Calculations on triclinic ordered Zn0.5Hg0.5GePAs (P1) with LC-ωPBE (remark: doubtful: it includes the strain energy of another functional's geometry) yield an E_mix (ref. ZnGePAs and HgGePAs, both Cc) of 4.111 meV/atom.